gas-phase dissociation GaMe3(SMe2)⁻ (in loosely held pieces) → GaMe3⁻ + Me2S by ωB97M-V//ωB97X-D3(BJ) (remark: not checked against measurements) -> dissociation energy at 0 K 0.83 eV
reaction GaH(PH3)⁺(g) → Ga(PH3)⁺(g) + H(g) by ωB97M-V//ωB97X-D3(BJ) (remark: not checked against measurements) -> dissociation energy at 0 K 0.77 eV
W⁻ + NO dissociation channel of gaseous W(NO)⁻ by ωB97M-V//ωB97X-D3(BJ) (remark: not checked against measurements; a ground state's spin is unsure; spin-contaminated) -> dissociation energy at 0 K 3.40 eV
gas-phase dissociation MoCp(allyl)⁻ → Mo(allyl) + Cp⁻ by ωB97M-V//ωB97X-D3(BJ) (remark: not checked against measurements; a ground state's spin is unsure) -> dissociation energy at 0 K 3.25 eV
reaction AlCl(OH2)⁺(g) → Al(OH2)⁺(g) + Cl(g) by ωB97M-V//ωB97X-D3(BJ) (remark: not checked against measurements) -> dissociation energy at 0 K 2.42 eV
gas-phase dissociation Ta(NtBu)H2⁺ → TaH2 + NtBu⁺ (rearranged) by ωB97M-V//ωB97X-D3(BJ) (remark: not checked against measurements; unsure, as CCSD(T) disagrees; a ground state's spin is unsure) -> dissociation energy at 0 K 5.31 eV
HfO2⁻(g) → HfO(g) + O⁻(g) by ωB97M-V//ωB97X-D3(BJ) (remark: not checked against measurements) -> dissociation energy at 0 K 5.88 eV
the gas-phase dissociation GeF3⁺ → GeF2⁺ + F by ωB97M-V//ωB97X-D3(BJ) (remark: not checked against measurements) -> dissociation energy at 0 K 4.19 eV
gas-phase dissociation AlMe(OH)⁻ → AlMe + OH⁻ by ωB97M-V//ωB97X-D3(BJ) (remark: not checked against measurements) -> dissociation energy at 0 K 3.22 eV
gas-phase fragmentation pathway [SiI]⁺ → [I]⁺ + Si by ωB97M-V//ωB97X-D3(BJ) (remark: not checked against measurements) -> dissociation energy at 0 K 6.23 eV
dissociation of gaseous MoO2FCl⁺ into MoO2F and Cl⁺ by ωB97M-V//ωB97X-D3(BJ) (remark: not checked against measurements) -> dissociation energy at 0 K 5.28 eV
dissociation of gaseous FeOF⁺ into FeF and O⁺ by ωB97M-V//ωB97X-D3(BJ) (remark: not checked against measurements; the double hybrid and the other functionals disagree; a ground state's spin is unsure) -> dissociation energy at 0 K 7.21 eV
gas-phase dissociation GeMe3(SiCl3)⁻ → GeMe3⁻ + SiCl3 by ωB97M-V//ωB97X-D3(BJ) (remark: not checked against measurements) -> dissociation energy at 0 K 2.62 eV
gas-phase dissociation MoOCl(OEt)⁻ → MoCl(OEt) + O⁻ by ωB97M-V//ωB97X-D3(BJ) (remark: not checked against measurements) -> dissociation energy at 0 K 6.74 eV
dissociation of gaseous GeClBr2⁺ into GeClBr and Br⁺ by ωB97M-V//ωB97X-D3(BJ) (remark: not checked against measurements) -> dissociation energy at 0 K 4.79 eV
Ir⁻ + PH3 dissociation channel of gaseous Ir(PH3)⁻ by ωB97M-V//ωB97X-D3(BJ) (remark: not checked against measurements; a ground state's spin is unsure) -> dissociation energy at 0 K 1.07 eV